{"formula": "Se_N substitutional at an N dangling-bond site with two Si and one Ga neighbour, near a Si3N4/polar-face Al0.25Ga0.75N interface", "case": "1.3 Å into amorphous Si3N4 from interface 1 (metal-polar Al0.25Ga0.75N(0001)/Si3N4)", "xc": "DFT-r2SCAN", "remark": "one site in one model; shallow levels aren't counted; the defect moves or rebonds away from this site", "equilibrium trap charge state with the Fermi level at E_v of Al0.25Ga0.75N [e]": 2, "lowest-energy charge state with the Fermi level at the Al0.25Ga0.75N CBM [e]": 0.00}